DFT results

the reaction CoH(PF3)4(g) + 2 Al(CH3)2Cl(g) → CoAl(s) + Al(CH3)Cl2(g) + 4 PF3(g) + 2 CH3(g) + CH4(g) was studied in ωB97M-V with measured sublimation enthalpies and rev-vdW-DF2's formation energy of the solid (remark: this method missed its lab check), where its enthalpy of reaction at 298 K equals 2.76 eV.
Within PBEsol ΔSCF on r²SCAN geometries, a magnesium–vacancy defect pair (Mg_Si–V_N) in beta-Si₃N₄ (charge +1, on the N site with 3 Si at 1.73 Å, atom: N with 2 Si at 1.65 to 1.66 Å and 1 Mg at 1.90 Å, 1.9 Å from the defect) (remark: such values missed their lab check) is found to have a nitrogen 1s core-electron binding energy minus its value at the same site in the defect-free lattice of -1.17 eV and a N 1s XPS chemical shift vs. the mean of all nitrogen sites in the defect-free crystal of -1.07 eV.
Within r²SCAN+rVV10, an O atom (bonded to H, and to Ir of the surface) of intact adsorbed OH on p(2×2)-O/Ir(111) (0.25 ML, fcc hollow) (coverage = 0.98/nm2) is found to have a d(O–H) of 0.97 Å, a d(O–Ir_surf) of 1.95 Å and a height above the topmost non-hydrogen atom of the adsorbate-free surface of 0.8 Å.
Nitrogen substituting for oxygen (N_O) in bixbyite In₂O₃ (defect charge of -1) was studied in r2SCAN, where its average Bader charge of 2 O atoms 3.6 Å from the defect center equals -1.29 e.
the gas-phase dissociative electron attachment e⁻ + SnF4(PMe3) → SnF3(PMe3)⁻ (as loosely held pieces) + F was studied in B2GP-PLYP-D3(BJ)//ωB97X-D3(BJ) (remark: not checked against measurements), where its thermochemical reaction threshold ΔE(0 K) equals 1.40 eV.
Within ωB97M-V/SMD//B3LYP-D4, the first transition state in the aqueous cleavage of the Si-N bond of Si(OH)2F-NHSiH3 (a cluster model of silicon nitride) by HF with H3O⁺ (3 further explicit waters, etchant at 1 mol/L, its parts already together, associative path; at this point: Si-F forms and H transfer) is found to have a WBI(Si–N_leaving) of 0.56, a partial charge on the central Si from IAO population analysis of 1.96 e, a q_IAO(leaving N) of -0.97 e and a Wiberg bond index (WBI) for the incipient Si–F bond of 0.16.
an isolated Co⁰–Bi⁰ atom pair (lowest electronic state found, head-on collision, vs. center-of-mass energy) was studied in scalar-relativistic LDA (remark: not checked against measurements), where its classical turning point at 1000 eV equals 0.666 Å and its classical turning point at 3000 eV equals 0.4881 Å.
The reaction SiMe2Cl2 → SiMe2Cl* + Cl* (SiMe2Cl2 = dichlorodimethylsilane) on amorphous Al2O3 with 7.2 OH per nm² (1.11 nm² cell) was studied in r²SCAN+rVV10 (remark: one patch of a glass that a learned potential made; the slab has a lower form), where its q_B(reacting Al, TS) from Bader charge analysis equals 2.58 e, its q_B(reacting O, TS) from Bader charge analysis equals -1.47 e, its q_B(reacting Si, TS) from Bader charge analysis equals 2.94 e and its q_B(reacting Cl, TS) from Bader charge analysis equals -0.78 e.
The reaction [C5H7O2]* + Ru(tmm)(CO)3 → [C5H7O2]Ru(tmm)(CO)2* + CO (Ru(tmm)(CO)3 = tricarbonyl(trimethylenemethane)ruthenium) at a full inhibitor layer of acetylacetone (enol) (bound by Hacac → C5H7O2* + H*; 2.6 per nm²), less one molecule per cell, on clean (001) surface of C54-TiSi₂ (lateral cell area: 1.57 nm²) was studied in optB88-vdW//r²SCAN+rVV10 (remark: not checked against measurements; the slab has a lower form), where its reaction energy to the adsorbed products, relative to the separated reactants equals -0.84 eV.
Off-center Cl on the Ru site in RuSi (Pm3̄m) was studied in r2SCAN (remark: not checked against measurements), where its defect formation energy relative to the lowest-energy Cl site at the Ru-rich limit where a native defect becomes spontaneous equals 1.05 eV, its defect formation energy relative to the lowest-energy Cl site at the Si-rich limit where a native defect becomes spontaneous equals 0.00 eV and its E_f − E_f,min for Cl sites at mid-range chemical potentials equals 0.32 eV.
An In atom (bonded to 6 O; 2.53 Å from the defect) at interstitial H (charge -1; as a hydroxyl; nearest metals Zn at 2.4 Å, In at 2.5 Å, Zn at 2.5 Å, Zn at 2.9 Å and Ga at 3.1 Å) in low-density a-InGaZnO₄ model with ρ = 4.75 g·cm⁻³ was studied in r2SCAN (remark: such values missed their lab check, which had only other elements; a learned potential made the glass; metals trap two of the electrons, and in HSE06 such forms are almost never as stable as charge +1), where its indium-115 quadrupolar coupling C_Q equals -115 MHz and its quadrupolar asymmetry parameter η_Q equals 0.67.
A Ga atom (bonded to 4 O at 1.78 to 1.95 Å) in amorphous InGaZnO_x (In/Ga/Zn molar ratio 1/1/2) (quenched, defect-free, sample ID 6) was studied in r2SCAN (remark: such values missed their lab check; a learned potential made the glass), where its ⁷¹Ga quadrupole coupling constant (C_Q) equals 24.5 MHz and its quadrupolar asymmetry parameter η_Q equals 0.76.
Iodoethane adsorbed on SiOCH, modeled as methylated amorphous SiO₂ with 2.8 Si-CH₃ and 1.4 OH per nm² (lateral cell area: 1.45 nm²) was studied in HSE06-D3(BJ)//r²SCAN+rVV10 (remark: not checked against measurements; one patch of a glass that a learned potential made; the slab may have a lower form), where its molecular adsorption energy, E(surface + molecule) − E(surface) − E(molecule) equals -0.70 eV.
Within HSE06 on r²SCAN geometries, an H atom (neighbours Zn at 1.69 Å (which has 4 O), In at 2.06 Å (5 O); nearest O at 2.23 and 2.48 Å) with the most spin in its sphere at interstitial H (charge 0; as H on metal; nearest metals Zn at 1.7 Å, In at 2.1 Å, In at 2.5 Å, Zn at 2.9 Å and Zn at 3.0 Å) in amorphous In-Zn mixed oxide with a molar In-to-Zn ratio of 1:2 (remark: a learned potential made the glass; the structure isn't a minimum in HSE06; this form is never the stable one in HSE06) is found to have a ¹H isotropic hyperfine coupling constant of 755 MHz, a smallest-magnitude eigenvalue of the ¹H hyperfine matrix of 753 MHz, a middle eigenvalue of the ¹H hyperfine matrix (ordered by magnitude) of 755 MHz and a principal value of A(¹H) with the largest magnitude of 757 MHz.
an isolated He⁰–Ni⁰ atom pair (lowest electronic state found, head-on collision, vs. center-of-mass energy) was studied in scalar-relativistic MP2 (remark: not checked against measurements), where its classical turning point at 3000 eV equals 0.1218 Å.
the reaction AlH(N(CH3)2)2* → Al(N(CH3)2)2* + H* on Al-terminated γ-TiAl(110) was studied in harmonic transition-state theory on r²SCAN+rVV10//rev-vdW-DF2 (remark: the same calculation in rev-vdW-DF2 missed its lab check on barriers; the slab's lower magnetic state isn't used), where its log10(k_f/s⁻¹) at 200 °C equals 11.4, its log10(k_f/s⁻¹) at 300 °C equals 11.9, its log10(k_f/s⁻¹) at 400 °C equals 12.2, its log10 of the reverse rate constant in s⁻¹ at 300 °C, per site at unit coverages equals 8.2 and its base-10 logarithm of the reactive sticking coefficient at 300 °C equals 0.0.
Within r²SCAN+rVV10, the reaction HfCp(OMe)3 → C8H13HfO3* + H* (by C-H scission; HfCp(OMe)3 = (cyclopentadienyl)trimethoxohafnium) on bare Cu(111) (0.88 nm² cell) (remark: not checked against measurements) is found to have an annealed-surface reaction energy, separated reactants to adsorbed products of -1.22 eV.
One triplet O2 molecule in Al₂SiO₅ glass (at one cell's bottleneck, in a ring of 4 Al, 2 Si and 6 O atoms, centred 1.46 Å from the nearest atom of the undisturbed glass, closest contact O to O 2.38 Å, at the transition state) was studied in r²SCAN+rVV10 (remark: a learned potential made the glass; the search can miss sites where the gas takes an electron or reacts), where its molecular Bader charge equals -0.22 e, its molecular spin moment ratio μ_mol/μ_free equals 0.91, its intramolecular bond length equals 1.243 Å, its maximum displacement d_max of any glass atom equals 0.90 Å and its distortion energy of the glass matrix equals 1.16 eV.
Within ωB97M-V//ωB97X-D3(BJ), the gas-phase dissociative electron attachment e⁻ + c-C5F10 → C5F9 (SMILES F[C]1C(F)(F)C(F)(F)C(F)(F)C1(F)F) + F⁻ (parent molecule: decafluorocyclopentane) (remark: not checked against measurements) is found to have a thermochemical reaction threshold ΔE(0 K) of 1.44 eV.
the gas-phase reaction SiMe3(OPh) → SiMe3 + OPh was studied in a collision-limit estimate on ωB97M(2)//PBE0-D3(BJ) (remark: not checked against measurements), where its common logarithm of an upper bound on the high-pressure-limit rate constant in s⁻¹ at 200 °C equals -27.9, its common logarithm of an upper bound on the high-pressure-limit rate constant in s⁻¹ at 300 °C equals -19.6 and its common logarithm of an upper bound on the high-pressure-limit rate constant in s⁻¹ at 400 °C equals -13.7.
aqueous-phase scission of the gallium–arsenic bond in Ga(OH)₂(H₂O)-AsH₂ (a molecular model for GaAs) by the OH⁻ ion (reactants plus 2 explicit H2O, etchant conc. 1 M, hydrolysis route) was studied in ωB97M-V/SMD//B3LYP-D4 (remark: this method missed its lab check; the metal has fewer neighbors than in many solids, so may react far more easily than its film; the metal may hold too few waters; ωB97M-V's barriers on metals are below measured ones), where its largest free energy barrier at 25 °C measured from the reactants or any preceding minimum equals 88.5 kJ mol⁻¹ and its common logarithm of the transition-state theory (TST) rate per bond per second in 1 molar etchant at 25 °C equals -2.7.
Within r²SCAN+rVV10, one CH4 molecule in Si₄₆N₃₂C₂₆H₂₈ model of a-SiCN:H at 21 at% H (bottleneck in one amorphous cell, ringed by 8 Si, 4 C and 4 N atoms, centred 1.51 Å from the closest atom of the unperturbed matrix, shortest contact d(H–H) = 1.81 Å, at the TS) (remark: the glass is a bond-switching model; for the intact gas, which may also react with the glass) is found to have a 7th highest harmonic normal-mode frequency of the gas species with the glass network fixed of 1360 cm⁻¹, a 8th highest harmonic normal-mode frequency of the gas species with the glass network fixed of 1340 cm⁻¹, a 9th highest harmonic normal-mode frequency of the gas species with the glass network fixed of 1280 cm⁻¹, a 10th highest harmonic normal-mode frequency of the gas species with the glass network fixed of 650 cm⁻¹, a 11th highest harmonic normal-mode frequency of the gas species with the glass network fixed of 520 cm⁻¹ and a 12th highest harmonic normal-mode frequency of the gas species with the glass network fixed of 390 cm⁻¹.
RP Ca₃Ti₂O₇ ((001) film at +2% biaxial strain, space group Cmc21, the ideal Ruddlesden-Popper cell's axes a ≤ b, single domain at 0 K and fixed strain) was studied in LDA (remark: the same calculation in r2SCAN+rVV10 missed its lab check; the cell is polar, so this may be a frozen ferroelectric's response), where its lowest eigenvalue of ε(0) equals 22.0, its second-largest eigenvalue of the total (electronic + ionic) dielectric tensor equals 57.4 and its largest principal zero-frequency dielectric constant equals 72.0.
Within rev-vdW-DF2//r²SCAN+rVV10, the etch step *MoBr2 + *Br → MoBr3(g) (the Mo is an adatom, and takes Br from the terrace) on Br-covered Mo(110) (3.6 Br atoms per nm² on the terrace) (lateral cell area of 1.12 nm²) (remark: not checked against measurements; a higher saddle may lie on the way; a lower path may exist; other bonds change too; the open-shell product is less sure) is found to have a maximum energy climb along the path through desorption, from any state to a later one of 6.38 eV.
BaPd₂P₂ (P4/mmm) (r²SCAN geometry) was studied in LAK + Boltzmann transport with a constant relaxation time (remark: the same calculation in r2SCAN missed its lab check on Hall coefficients for a constant mean free path; so anisotropic that a polycrystal's value can lie far from the mean), where its normal Hall coefficient at 295 K (low field along a, negative for n-type conduction) equals 3.91 ×10⁻¹⁰ m³/C, its 295 K low-field ordinary Hall coefficient (B along c, electrons negative, holes positive) equals -0.613 ×10⁻¹⁰ m³/C and its low-field ordinary Hall constant at 295 K, averaged over field directions (positive if hole-like) equals 2.40 ×10⁻¹⁰ m³/C.
Within RPBE, S at the Rh/β-Si₃N₄ coincidence phase boundary, (111) plane of Rh against (0001) plane of β-Si₃N₄ (solute coverage 1 atom per 1.56 nm², 25:3 coincidence cell, 30° rotation, Si₃N₄ strained 2% and 2%) (remark: the same calculation in r2SCAN missed its lab check; an idealized interface, with no sites tried inside the Si3N4; includes a transfer of charge that parted faces wouldn't have) is found to have a Rice-Wang change in cleavage work per impurity atom (negative when embrittling), impurity left on the Si₃N₄ side of the cleaved interface of 0.58 eV.
Within scalar-relativistic PBE0, an isolated Zn⁰–Lu⁰ atom pair (ΔE = E_pair − ΣE_atom, lowest electronic state identified) (remark: not checked against measurements) is found to have an interaction potential at an internuclear distance of 2.4 Å of 0.344 eV, an interaction potential at an internuclear distance of 2.6 Å of -0.141 eV and an interaction potential at an internuclear distance of 2.8 Å of -0.337 eV.
the aqueous oxidation of the Si-Si bond of SiH2-SiH2 in the ring SiH2(SiH2)3 (a cluster model of amorphous silicon) by peracetic acid (reactants plus 3 explicit H2O, etchant conc. 1 M, multistep oxidative route) was studied in PBE0-D3(BJ)/SMD//B3LYP-D4 (remark: this method missed its lab check; in ωB97M-V/SMD it lies below a neighboring minimum, so is no barrier from that side), where its free energy of TS1 with respect to the isolated reactants at 25 °C (Si–O formation with 2 H transfers) equals 69.6 kJ mol⁻¹.
Within RPBE on rescaled rev-vdW-DF2 geometries, one oxygen atom incorporated on the aluminum sublattice of IrAl at 2.2 Å below the Al/Ir-terminated (110) face (structural relaxation displaces oxygen from the site) (remark: the same calculation in rev-vdW-DF2 missed its lab check on pure metals; metastable, as the impurity lies over 1 eV lower away from the site) is found to have an O-for-Al substitutional energy with μ(O) = E(H₂O, gas) − E(H₂, gas) and μ(Al) = E(solid Al) per atom of 6.43 eV.
gaseous [ZnHF]2 was studied in PBE0-D3(BJ), where its d(Zn-H), centre to ligand equals 1.506 Å, its d(Zn-F), centre to ligand equals 1.935 Å, its IAO atomic charge at the Zn centre equals 1.26 e, its QTAIM charge on the central Zn equals 1.06 e and its M···M distance (M = central atom) equals 2.962 Å.
Within r2SCAN, an O atom (bonded to 3 Ga; 2.84 Å from the defect) at an O vacancy holding one H (charge +1; as H on metal; the missing O was bonded to 3 Ga; nearest metals Ga at 1.8 Å, Ga at 2.0 Å, Ga at 2.1 Å, Ga at 2.8 Å and Ga at 3.4 Å) in amorphous InGaZnO_x (In/Ga/Zn molar ratio 1/4/1) (remark: such values missed their lab check; a learned potential made the glass) is found to have a ¹⁷O quadrupolar coupling constant C_Q of 5.75 MHz and a quadrupolar asymmetry parameter η_Q of 0.22.
[Ga(C₃H₂O₄)(H₂O)₄]⁺(aq) (octahedral, singlet, ligand bound by 2 carboxyl O; ligand, in any protonation state: malonate) was studied in B3LYP-D4/C-PCM with no outer waters, where its harmonic frequency of the highest-energy normal mode equals 3796 cm⁻¹.